At the r2SCAN level, Zr substituting for Y in rock-salt YN in Fm-3m (1 in 27) shows a substitution energy of -0.36 eV.
According to PET-MAD-S 1.6 (machine-learned potential), substitutional Ag on the Au site (AgAu) in Y7Au2Te2 in Imm2 (substitution level 1/6) has a substitution energy of 1.42 eV.
According to PBEsol, substitutional O on the C site (OC) in Y2MnAuC in P4/mmm (substitution level 1/6) has a substitution energy of -4.55 eV.
According to PBEsol, substitutional Ag on the Sn site (AgSn) in CdSnP2 chalcopyrite (substitution level 1/8) (remark: doubtful) has a substitution energy of 2.24 eV.
According to HSE06, substitutional Cs on the Ba site (CsBa) (14-fold site) in Ba5P4 in Cmce (substitution level 1/20) has a substitution energy of 2.16 eV.
At the r2SCAN level, substitutional Cd on the Mg site (CdMg) in MgY2N in P63/mmc (substitution level 1/8) shows a substitution energy of -0.37 eV.
According to HSE06, substitutional W on the Y site (WY) in tetragonal YC2 in I4/mmm (substitution level 1/16) has a substitution energy of 4.70 eV.
At the PBEsol level, substitutional In on the Zn site (InZn) in kesterite Cu2ZnGeS4 in I-4 (substitution level 1/4) shows a substitution energy of 1.40 eV.
At the HSE06 level, substitutional Nb on the Ge site (NbGe) in MgGeP2 in I-42d (substitution level 1/8) (remark: doubtful: it includes the strain energy of another functional's geometry) shows a substitution energy of 0.25 eV.
At the rVV10 level, substitutional Se on the Te site (SeTe) (3-fold site) in AgTe3I in Pmna (substitution level 1/24) (remark: doubtful: it includes the strain energy of another functional's geometry) shows a substitution energy of -0.02 eV.
At the HSE06 level, substitutional Zn on the Al site (ZnAl) in Ga3AlP2As2 in P-4m2 (substitution level 1/4) (remark: doubtful: it includes the strain energy of another functional's geometry) shows a substitution energy of 1.69 eV.
At the r2SCAN level, substitutional Be on the Si site (BeSi) in Ta2Si in I4/mcm (substitution level 1/8) shows a substitution energy of 0.61 eV.
At the r2SCAN level, In substituting for Ge in Ag2GeS3 in Cmc21 (1 in 6) shows a substitution energy of -0.14 eV.
According to PBEsol, substitutional S on the As site (SAs) (site 1 of 2) in CaAsSe3 in P1 (substitution level 1/6) has a substitution energy of 0.93 eV.
According to r2SCAN+D3(BJ)-ATM, substitutional Ir on the Pd site (IrPd) in PdF4 in I41md (substitution level 1/8) has a substitution energy of -1.25 eV.
According to r2SCAN, substitutional Au on the Ir site (AuIr) in D019 WIr3 (substitution level 1/18) has a substitution energy of 1.95 eV.
At the PET-MAD-S 1.6 (machine-learned potential) level, Au substituting for Pd (4-fold site) in Y2Pd3AgAl4 in C222 (1 in 9) shows a substitution energy of 0.16 eV.
According to PET-OMat-S (machine-learned potential), substitutional Ta on the Nb site (TaNb) (site 2 of 2) in Nb2Mo2S3Se5 in P3m1 (substitution level 1/6) (remark: doubtful: it includes the strain energy of another functional's geometry) has a substitution energy of -0.04 eV.
At the PBEsol level, substitutional Pb on the Al site (PbAl) (site 2 of 2) in La5InAl4 in P4/mmm (substitution level 1/16) shows a substitution energy of -0.37 eV.
At the r2SCAN level, Bi substituting for Sn (site 1 of 3) in Ba2MgAg3Sn4 in C222 (1 in 12) shows a substitution energy of -0.04 eV.
At the r2SCAN level, substitutional Ni on the Co site (NiCo) (site 4 of 5) in Co5Pt7 in Cm (substitution level 1/15) shows a substitution energy of 0.12 eV.
According to PBEsol, substitutional Ge on the P site (GeP) in BaSrAg2P2 in P-3m1 (substitution level 1/8) has a substitution energy of 1.13 eV.
According to SevenNet-l3i5+D3(BJ) (machine-learned potential), Br substituting for Te (site 3 of 6) in BiInSb2Te6 in Cm (1 in 18) has a substitution energy of -0.80 eV.
According to r2SCAN+SOC, substitutional Zn on the Al site (ZnAl) (next to 6 Al, 3 Hf and 3 Nb) in Hf3NbAl2C2 in P3m1 (substitution level 1/8) has a substitution energy of 0.81 eV.